crystal	case	theory	transverse strain in the plane [%]
Ga₄Te₂SeS	nanosheet, uniaxial ε = +2% along the shortest lattice translation	DFT-PBEsol	-0.478
VSnSe₄	nanosheet, in-plane uniaxial ε = -1%, ⊥ shortest lattice translation	DFT-PBEsol	0.242